DFT results

crystal & case & method & remark & segregation energy from substitutional solution in the Al$_{3}$Sc bulk (negative when the solute is bound) [eV] \\
\hline
substitutional Ni on the Al site at the Σ5 (210)[001] symmetric tilt grain boundary in L1₂-ordered Al$_{3}$Sc & substitutional at the most compressed Al site, one solute per 1.12 nm² & DFT-r2SCAN & not checked against measurements & -0.21 \\